| Compound | Space group | Functional | Lowest optical-branch frequency at the BZ center (negative for an imaginary mode) [cm-1] |
|---|---|---|---|
| aluminum lead niobium oxide AlPb2NbO6 | Pmm2, orthorhombic | SevenNet-l3i5 (machine-learned potential) | -35.03 |